According to DFT (LDA), a film with its surfaces parallel to the (11-20) planes of Ti2GaN (ca. 9 Å thick, in the ordered crystal's own setting, outermost Ti sites occupied by Hf) has a net magnetic moment μ of 0.0 μB/atom. At the PBEsol+DMFT level, neutral vanadium on the Ge site in cubic V6AlGe [#200] (32-atom supercell) shows a maximum PM-phase persistent d-shell moment of 0.396 μ_B and a maximum instantaneous local moment of a d shell of 1.916 μ_B. According to DFT-HSE06, Fe at the Rh position in tetragonal RhAl3 [#136] (1-in-8 replacement) has a density of states within about 0.4 eV of the Fermi energy of 0.207 states/eV per atom. At the r2SCAN+rVV10 level, rhombohedral Mn3PtS8 [#166] shows a cell volume per atom of 19 Å³ per atom.